Computed values

SiC (F-43m, No. 216), substitutional P on the Si site at the (111) intrinsic stacking fault, charge state +1 by PBEsol on rescaled r²SCAN geometries (VASP) (remark: not checked against measurements; uncertain by about 0.01 eV from the potential step across the fault) => dopant segregation energy at the site closest to the fault plane, taken from the side of the polar fault with the lower dopant energy, negative values meaning segregation is favored 0.161 eV, minimum segregation energy over sites near the planar fault, for the side of the polar fault on which the defect has the lower energy, negative if bound to the fault 0.024 eV
Si-terminated MnP-type RhSi(011) with C substituted for one Rh atom 0.8 Å below the surface, off-site relaxation of C, indices for a cell with b < a < c by r²SCAN+rVV10 on rescaled rev-vdW-DF2 geometries (remark: the same calculation in rev-vdW-DF2 missed its lab check on pure metals; reference state: a whole plane shifted sideways, so it may depend on the slab's size) => E_segr from a like site at 3.3 Å depth to this site (negative if exothermic) 0.04 eV
Ru (P63/mmc), S on Ru's site at the coherent twin boundary on (10-11) by DFT (r2SCAN) (remark: not checked against measurements; a lower structure may be missing) => segregation energy E_seg at the fault-plane site with the smaller atomic volume, negative if segregation is favourable -1.056 eV
Mo (Im-3m), Au on Mo's site at the top of the slip by 1/2[11-1] on (112) by DFT (r2SCAN) (remark: not checked against measurements) => segregation energy at the site closest to the fault plane (negative = bound) -1.145 eV
BN (F-43m), In on B's site at the coherent twin boundary on (111), a rotation twin, charge 0 by HSE06 on r²SCAN geometries (remark: not checked against measurements) => segregation energy at the site closest to the fault plane (negative = bound) -0.227 eV, ΔE_seg (most favorable site near the fault, negative = segregation favored) -0.316 eV
Ir (Fm-3m), Ge on Ir's site at the top of the slip by 1/6[11-2] on (111) by RPBE on r²SCAN geometries (remark: not checked against measurements) => segregation energy at the site closest to the fault plane (negative = bound) -0.256 eV
intermetallic RuAl (Pm-3m, No. 221), Al substituting for Ru at the (112) antiphase boundary, 1/2[11-1] shift, after a sideways translation away from the ideal geometry by RPBE on r²SCAN geometries (remark: not checked against measurements) => segregation energy at the site closest to the fault plane (negative = bound) -0.700 eV
InP (indium phosphide) (F-43m, No. 216), substitutional Ga on the In site at the (111) intrinsic stacking fault, charge state 0 by HSE06 on r²SCAN geometries (VASP) (remark: not checked against measurements) => segregation energy at the site closest to the fault plane (negative = bound) 0.016 eV, ΔE_seg (most favorable site near the fault, negative = segregation favored) 0.000 eV